DFT results

With r2SCAN+rVV10 and r2SCAN, we obtain for MgCdTe$_{2}$ (Pmn2$_{1}$, No. 31) an elastic constant (C44) of 10.6 GPa, an elastic constant (C55) of 11.1 GPa and an elastic constant (C66) of 12.3 GPa. Calculations on PtP2O7 (P21/c) with r²SCAN yield a highest polar longitudinal frequency of 1185 cm-1. With r²SCAN, we obtain for bismuth orthotantalate (Pnc2, No. 30) an electronic permittivity of 5.48, an ionic permittivity of 39.1, a refractive index of 2.34, a birefringence of 0.262, a reflectance below the gap of 0.161 and an electronic polarisability of 11.8 Å³ per formula unit. Calculations on YSc$_{2}$N$_{3}$ (P$\bar{3}$m1, No. 164) (at a temperature of 300 K) with r²SCAN yield a median free path (heat carriers) of 40 nm, a median speed (heat carriers) of 4.6 km/s and a median lifetime (heat carriers) of 9.8 ps. Calculations on Rb$_{2}$LiGaF$_{6}$ (R$\bar{3}$m, No. 166) with r²SCAN yield a mean phonon frequency (Rb) of 95 cm-1, a mean phonon frequency (Li) of 303 cm-1, a mean phonon frequency (Ga) of 258 cm-1 and a mean phonon frequency (F) of 276 cm-1. With r²SCAN, we obtain for perovskite-type LaRh$_{3}$B a rms displacement along one axis at 298 K (La) of 0.074 Å, a rms displacement along one axis at 298 K (Rh) of 0.076 Å and a rms displacement along one axis at 298 K (B) of 0.082 Å. Calculations on TbIr₂B₂ (#70) with r²SCAN yield a percent change of axes for 1 percent of volume (a) of 0.53, a percent change of axes for 1 percent of volume (b) of 0.25 and a percent change of axes for 1 percent of volume (c) of 0.21. With r2SCAN+rVV10, we obtain for SrHgGeSe$_{4}$ (Ama2, No. 40) a mean phonon frequency (Sr) of 98 cm-1, a mean phonon frequency (Hg) of 58 cm-1, a mean phonon frequency (Ge) of 203 cm-1 and a mean phonon frequency (Se) of 137 cm-1. Calculations on indium sesquitelluride (I4$_{1}$md, No. 109) with HSE06 with spin–orbit coupling yield a undoped Seebeck coefficient with scattering by density of states (900 K) of 427 μV/K. Calculations on dysprosium(III) hydride (P$\bar{3}$c1, No. 165) with r2SCAN with spin–orbit coupling (remark: The undoped crystal's own electrons and holes change the coefficient by 10 μV/K or more up to 10¹⁹ per cm³ at 300 K, up to 10¹⁹ at 600 K and up to 10²⁰ at 900 K, and the second set's often at heavier doping and lower temperature too. Those values hang on the gap, and on giving electrons and holes the same relaxation time. r2SCAN can close a real gap. In the DFT code and without spin-orbit coupling, HSE06 gives these bands a gap of 0.22 eV) yield a undoped Seebeck coefficient (300 K) of 11 μV/K, a undoped Seebeck coefficient (600 K) of 13 μV/K and a undoped Seebeck coefficient (900 K) of 13 μV/K. Calculations on YAgCr$_{2}$O$_{8}$ (I$\bar{4}$, No. 82) with r²SCAN yield a highest polar longitudinal frequency of 949 cm-1. Calculations on electrons in the conduction band of zincblende beryllium selenide (F$\bar{4}$3m, No. 216) with HSE06 with spin–orbit coupling yield a Seebeck coefficient at 900 K (doping 1e+18 per cm³) of -609 μV/K, a Seebeck coefficient at 900 K (doping 1e+19 per cm³) of -411 μV/K, a Seebeck coefficient at 900 K (doping 1e+20 per cm³) of -220 μV/K and a Seebeck coefficient at 900 K (doping 1e+21 per cm³) of -75 μV/K. With r²SCAN, we obtain for copper(I) tetrathiophosphate (Pmn2$_{1}$, No. 31) (remark: signs depend on the cell's orientation) a second-harmonic coefficient (d33) of -27.1 pm/V, a second-harmonic coefficient (d32) of 13.2 pm/V and a second-harmonic coefficient (d31) of 1.56 pm/V. Calculations on electrons in the conduction band of SrGe$_{4}$O$_{9}$ (P321, No. 150) with HSE06 with spin–orbit coupling yield a Seebeck coefficient at 600 K (doping 1e+18 per cm³) of -459 μV/K, a Seebeck coefficient at 600 K (doping 1e+19 per cm³) of -265 μV/K and a Seebeck coefficient at 600 K (doping 1e+20 per cm³) of -100 μV/K. With r²SCAN, we obtain for Ag$_{2}$CdGeS$_{4}$ (Pna2$_{1}$, No. 33) (at a temperature of 300 K) a cubic forces at classical thermal displacements percent of harmonic of 23, a four phonon percent of heat carrying phonons scattering of 26 and a tunnelling percent of conductivity of 33. With r2SCAN with spin–orbit coupling, we obtain for electrons in ZrSe2S (P21/m) (remark: The undoped crystal's own electrons and holes change the coefficient by 10 μV/K or more up to 10¹⁹ per cm³ at 900 K, and the second set's often at heavier doping and lower temperature too. Those values hang on the gap, and on giving electrons and holes the same relaxation time. r2SCAN usually makes a gap too narrow. HSE06 gives these bands a gap of 1.25 eV) a Seebeck coefficient at 300 K (doping 1e+18 per cm³) of -539 μV/K, a Seebeck coefficient at 300 K (doping 1e+19 per cm³) of -343 μV/K, a Seebeck coefficient at 300 K (doping 1e+20 per cm³) of -161 μV/K and a Seebeck coefficient at 300 K (doping 1e+21 per cm³) of -50 μV/K. With r2SCAN+rVV10, we obtain for Ba3P4 (Fdd2) (at 300 K) a median free path (heat carriers) of 41 nm, a median speed (heat carriers) of 2.0 km/s and a median lifetime (heat carriers) of 19 ps. Calculations on 4H-PbI2 (P63mc) with r2SCAN+rVV10 and r2SCAN (remark: signs depend on the cell's orientation) yield a piezoelectric stress coefficient (e15) of 0.07 C/m², a piezoelectric stress coefficient (e31) of 0.01 C/m² and a piezoelectric stress coefficient (e33) of 0.00 C/m². With r2SCAN+U, we obtain for SrV$_{3}$O$_{7}$ (Pmmn, No. 59) a percent change of axes for 1 percent of volume (a) of 0.08, a percent change of axes for 1 percent of volume (b) of -0.03 and a percent change of axes for 1 percent of volume (c) of 0.95. Calculations on Be$_{2}$SeS (I$\bar{4}$2d, No. 122) (at a temperature of 600 K) with r²SCAN yield a lattice thermal conductivity of 24 W/(m K), an isotopically pure lattice thermal conductivity of 27 W/(m K), a lattice thermal conductivity in 100 nm grains of 11 W/(m K), a lattice thermal diffusivity of 10 mm²/s, an isochoric heat capacity of 2.44 MJ/(m³ K) and a heat capacity weighted anharmonic linewidth percent of frequency of 0.87. Calculations on MnPdAsO$_{6}$ (C2/c, No. 15) (at a temperature of 300 K) with r2SCAN+U yield a lattice thermal conductivity within one 100 nm grain (a) of 12 W/(m K), a lattice thermal conductivity within one 100 nm grain (b) of 9.3 W/(m K) and a lattice thermal conductivity within one 100 nm grain (c) of 4.8 W/(m K). With r²SCAN, we obtain for Hf$_{3}$SiO$_{8}$ (I$\bar{4}$2m, No. 121) a powder d of 2.16 pm/V, a largest d with pump and harmonic polarised alike of 2.95 pm/V and a Miller ratio of 0.057 pm/V. With r2SCAN+rVV10, we obtain for Cu$_{2}$MnSiTe$_{4}$ (I$\bar{4}$2m, No. 121) (at a temperature of 300 K) a frequency below which heat is carried (50%) of 30 cm-1 and a frequency below which heat is carried (90%) of 72 cm-1. Calculations on electrons in In2(C2O4)(SeO3)2·4H2O (P-1) with r2SCAN with spin–orbit coupling (remark: The electrons are so heavy that they may hop rather than move in bands, which the calculation assumes) yield a Seebeck coefficient at 300 K (doping 1e+18 per cm³) of -699 μV/K, a Seebeck coefficient at 300 K (doping 1e+19 per cm³) of -501 μV/K, a Seebeck coefficient at 300 K (doping 1e+20 per cm³) of -303 μV/K and a Seebeck coefficient at 300 K (doping 1e+21 per cm³) of -106 μV/K. Calculations on Ba$_{3}$InS$_{4}$Cl (I4/mcm, No. 140) with r2SCAN+rVV10 (remark: without LO-TO splitting) yield a highest zone-center phonon frequency of 358 cm-1. With HSE06 with spin–orbit coupling, we obtain for electrons in the conduction band of CuZnGaSe$_{3}$ (Cm, No. 8) a Seebeck coefficient at 300 K (doping 1e+18 per cm³) of -230 μV/K, a Seebeck coefficient at 300 K (doping 1e+19 per cm³) of -81 μV/K and a Seebeck coefficient at 300 K (doping 1e+20 per cm³) of -26 μV/K. Calculations on BeSO4 (I-4) (at 300 K) with r²SCAN yield a frequency below which heat is carried (50%) of 106 cm-1 and a frequency below which heat is carried (90%) of 232 cm-1. Calculations on electrons in the conduction band of zirconium trisulphide (Cmcm, No. 63) with r2SCAN with spin–orbit coupling yield a highest power factor over relaxation time (with a coefficient of at least 100 microvolt per K, 600 K) of 15 ×10¹⁰ W/(m K² s). Calculations on RbYTe$_{2}$ (P6$_{3}$/mmc, No. 194) with r2SCAN+rVV10 yield a rms displacement at 298 K (Rb, c) of 0.126 Å, a rms displacement at 298 K (Rb, perpendicular to c) of 0.143 Å, a rms displacement at 298 K (Y, c) of 0.112 Å, a rms displacement at 298 K (Y, perpendicular to c) of 0.098 Å, a rms displacement at 298 K (Te, c) of 0.104 Å and a rms displacement at 298 K (Te, perpendicular to c) of 0.103 Å. With r²SCAN, we obtain for Cu$_{2}$MgO$_{4}$ (R3m, No. 160) (at a temperature of 300 K) a lattice thermal conductivity within one 100 nm grain (a) of 7.4 W/(m K), a lattice thermal conductivity within one 100 nm grain (b) of 7.4 W/(m K) and a lattice thermal conductivity within one 100 nm grain (c) of 6.6 W/(m K). Calculations on BaVOF5 (Pbcm) with r²SCAN (remark: without LO-TO splitting) yield a highest zone-center phonon frequency of 1067 cm-1. Calculations on Sr$_{2}$RuNbO$_{6}$ (I4/m, No. 87) (at a temperature of 300 K) with r²SCAN yield a frequency below which heat is carried (50%) of 93 cm-1 and a frequency below which heat is carried (90%) of 302 cm-1.